Calculated properties

At the HSE06 level, interstitial O near the interface of SiO2 on the polar faces of 4H-SiC (2.2 Å into the 4H-SiC from interface 2, the C face, (000-1), of 4H-SiC against SiO2, bonded to 3 Si at charge +2, bonded to 1 C + 2 Si at charge -2) (remark: one site in one model; involves a charge that breaks a bond of the interface's own; the defect moves or rebonds away from this site; its depth differs with its charge; this method missed its lab check) shows an isotropic C-13 hyperfine parameter of the atom with the largest spin population, charge +1 of 82.6 MHz.